First-principles data

Mg2MnSnO6 in C2/m was studied in r²SCAN+U+rVV10, where its volume equals 10.9 Å³ per atom.
VOF in P2_1, monoclinic was studied in r²SCAN+U, where its shear elastic modulus equals 84 GPa and its E-modulus equals 215 GPa.
Within r2SCAN, Fe7Al8 in P4/mmm is found to have a net magnetization of 0.10 μB per atom.
Within r2SCAN, MoN9 in Pm-3m, cubic is found to have a calculated density of 1.39 g/cm3, an E_compound − E_competing phases of 618 meV per atom and a cohesive energy per atom of 4.40 eV per atom.
Within PBEsol+DMFT at 600 K with a fixed double counting, V2TiC3 in C2/m, monoclinic is found to have a spectral weight on magnetic ions normalised to the total at the poorer edge of the DMFT energy gap, assigned 0 if there is no gap or a broad band sets it of 0.00 %.
Ge3Sb4 in P2_1/m, monoclinic was studied in r²SCAN+rVV10, where its calculated density equals 5.98 g/cm3, its E_compound − E_competing phases equals 33 meV per atom, its cohesive energy per atom equals 3.30 eV per atom and its DOS at EF equals 0.07 per eV per atom.
Within r²SCAN+rVV10, SnCu4O4 in P1, triclinic is found to have an enthalpy of formation of -0.93 eV per atom.
Within r2SCAN, the (310) surface of Ru3PaB in Pm-3m, cubic is found to have a surface formation energy of 2.62 J m-2.
Within r2SCAN, Mg5B4 in R-3m, rhombohedral is found to have a calculated density of 2.23 g/cm3, an E_compound − E_competing phases of 10 meV per atom, a cohesive energy per atom of 3.81 eV per atom and a DOS at EF of 0.23 per eV per atom.
NiGe3 in C2/m, monoclinic was studied in r2SCAN, where its enthalpy of formation equals -0.06 eV per atom.
Sn2ZrO6 in R-3m, rhombohedral was studied in r²SCAN+rVV10, where its net magnetization equals 0.00 μB per atom.
L21 HfCo2Si was studied in r2SCAN, where its enthalpy of formation equals -0.57 eV per atom.
Within r2SCAN, NaZnSiO3(OH) in P212121 is found to have a compression modulus of 73 GPa.
TiPbO4 in P2_12_12, orthorhombic was studied in r²SCAN+rVV10, where its calculated density equals 7.49 g/cm3 and its cohesive energy per atom equals 5.39 eV per atom.
Within r²SCAN+rVV10, BiAlRuTe5 in Pnma is found to have an enthalpy of formation of -0.29 eV per atom.
Within r²SCAN+rVV10, Ru2TiO7 in Pnma, orthorhombic is found to have an enthalpy of formation of -1.75 eV per atom.
Within r²SCAN+DMFT at 600 K with a fixed double counting, paramagnetic, AlMn3NbHf in P6_3mc, hexagonal (double counting: fixed, bands: r2scan, kelvin: 600) is found to have a calculated paramagnetic-phase band gap from dynamical mean-field theory of 0.0 eV, a maximum persistent local magnetic moment along one axis in the paramagnetic state (DMFT) of 0.86 μ_B and a maximum instantaneous local moment along a single axis (DMFT) of 2.22 μ_B.
Within r2SCAN, Ga14Fe3La2 in I4mm, tetragonal is found to have a calculated density of 6.88 g/cm3, an E_compound − E_competing phases of 4 meV per atom, a cohesive energy per atom of 3.59 eV per atom and a DOS at EF of 0.32 per eV per atom.
The (102) surface of RhY2Sb in Pnma, orthorhombic was studied in r2SCAN, where its surface formation energy equals 1.07 J m-2.
Bi2GeS5 in P-1, triclinic was studied in r²SCAN+rVV10, where its calculated density equals 5.52 g/cm3, its E_compound − E_competing phases equals 35 meV per atom and its cohesive energy per atom equals 3.46 eV per atom.
Experiment gives La2O3 (A-type hexagonal, P-3m1) a formation enthalpy of -1793.7 kJ/mol. La2O3 in R32, rhombohedral was studied in r2SCAN, where its enthalpy of formation equals -3.52 eV per atom.
Cr2Pa3Si3 in Cmcm, orthorhombic was studied in r2SCAN, where its net magnetization equals 0.00 μB per atom.
CuSiO3 in P2_1/m, monoclinic was studied in r²SCAN+U, where its enthalpy of formation equals -2.15 eV per atom.
Within derived from r²SCAN and from AFQMC on cohesion (with the RPA's size correction), 4H-SiC is found to have an AFQMC cohesive energy density of 0.627 eV/Å³.
Within r²SCAN+rVV10, TaIrRuSe6 in Pnma, orthorhombic is found to have a volume of 21.5 Å³ per atom.
Ir4Fe3TaSb4 in P-43m, cubic was studied in r2SCAN, where its shear elastic modulus equals 47 GPa and its E-modulus equals 128 GPa.
Within r²SCAN+U, TiO2 in P-3m1, trigonal is found to have a net magnetization of 0.00 μB per atom.
Within r2SCAN, the (11-21) surface of Nb3TiB8 in P6/mmm, hexagonal is found to have a surface formation energy of 2.30 J m-2.
CuCa2O3 in Immm, orthorhombic was studied in r²SCAN+U, where its net magnetization equals 0.00 μB per atom.
The (0001) surface of Zn2InAlSeS4 in R3m was studied in r²SCAN+rVV10 (remark: may be polar), where its surface formation energy equals 0.60 J m-2.
Within r2SCAN, MnTi3C4 in Cmmm, orthorhombic is found to have a calculated density of 5.25 g/cm3, an E_compound − E_competing phases of 80 meV per atom, a cohesive energy per atom of 6.64 eV per atom and a DOS at EF of 0.07 per eV per atom.
Within PET-MAD, harmonic, on a structure that the potential relaxed and DFT didn't, In2MgSrO5 in Cmcm, orthorhombic is found to have a lowest Γ-point optical phonon frequency from a machine-learned potential (negative if imaginary) of 59 cm⁻¹, a MLIP highest zone-center phonon frequency without the non-analytical correction of 651 cm⁻¹, a lowest phonon frequency at cell-doubling wavevectors from a machine-learning potential (negative if imaginary) of 37 cm⁻¹, a MLIP minimum phonon frequency ω_min (negative if imaginary, otherwise 0) of 0 cm⁻¹, a maximum phonon frequency (machine-learning potential) of 653 cm⁻¹ and a ⟨ωph⟩ (ML potential) of 307 cm⁻¹.